First-principles data

* BP (boron monophosphide), slab model of the (110) surface, about 10 Å thick, with Sb for the outermost P: PBE work function φ 3.89 eV
* L12 Pt3Zn (111) surface, 8.9 Å film: LDA work function φ 5.54 eV
* trigonal YAl2Si2 (11-20) surface [P-3m1], 10.4 Å film: RPBE work function φ 3.88 eV
* In6Al, slab model of the (100) surface, about 12 Å thick: PBE work function φ 3.85 eV
* Heusler Co2ZnGe (110) surface, 6.0 Å film: PBE work function φ 4.80 eV
* AuCu3-type LuGa3 (111) surface, 4.8 Å film: PBEsol work function φ 3.58 eV
* Ta2O5 (tantalum(V) oxide), slab model of the (010) surface, about 13 Å thick, with S for the outermost O: PBEsol work function φ 4.26 eV
* monoclinic HfPt2Se5Te (010) surface [Cm], 5.6 Å film: PBEsol work function φ 5.05 eV